First-principles data

Within MACE-MPA-0 (machine-learned potential), monoclinic ordered Zn0.5Hg0.5Se (space group Cm) (uniaxial strain ε = +2% along [001]) is found to have a softest optical mode frequency at q = 0 (negative if unstable) of 19.14 1/cm.
tetragonal PdNiGe (palladium nickel germanide) (space group P4/nmm) (uniaxial strain ε = +1% along [001]) was studied in rev-vdW-DF2, where its cell volume per atom equals 14 Å^3/atom.
orthorhombic La2Ag2Al intermetallic (space group Immm) (at the lattice parameters of Ca2Ag2Al) was studied in DFT (r2SCAN), where its softest optical mode frequency at q = 0 (negative if unstable) equals 58.17 1/cm.
CGeSi3 (space group R3m) was studied in PET-MAD-S 1.6 (machine-learned potential), where its E_f equals 0.3 eV per atom.